Pt5In2 (space group Cccm); r2SCAN+SOC; near-Fermi-level density of states (DOS, window half-width ≈ 0.4 eV) 0.481 states/eV per atom
Cs2MoOCl5 (space group I4mm), (100) surface, 3.6 Å film; HSE06; surface energy 0.1 J/m2
trigonal Ni<sub>9</sub>Pt<sub>2</sub>Mn (space group P-3m1), (0001) facet, 6.2 Å slab; PBEsol+SOC; work function φ 5.2 eV
trigonal MnAgNaTe<sub>2</sub> (space group P3m1), bismuth replacing tellurium (Bi<sub>Te</sub>) (next to 1 Ag and 3 Mn), 1 out of 12; PBEsol (remark: not the ground state); cell spin magnetic moment 29 μB; largest atomic spin magnetic moment 4.302 μB
rhombohedral GaCu<sub>2</sub>NiSc<sub>4</sub> (space group R-3m), neutral nickel-on-gallium antisite defect (Ni<sub>Ga</sub>), supercell of 32 atoms; r2SCAN; near-Fermi-level density of states (DOS, window half-width ≈ 0.4 eV) 0.644 states/eV per atom
rhombohedral Al<sub>4</sub>NiYGe<sub>2</sub> (space group R-3m), (11-20) facet, 10.2 Å slab; r2SCAN; near-Fermi-level density of states (DOS, window half-width ≈ 0.2 eV) 0.257 states/eV per atom
monoclinic Cr<sub>2</sub>TiTe<sub>6</sub> (space group C2/m); HSE06; largest atomic spin magnetic moment 3.324 μB
hexagonal Ir<sub>3</sub>La<sub>7</sub> (space group P6<sub>3</sub>mc), neutral vacant lanthanum site (Va<sub>La</sub>) (site 1 of 3), 40-atom supercell, Ir-rich conditions; PET-OMAD-S (machine-learned potential); E<sub>f</sub> 1.1 eV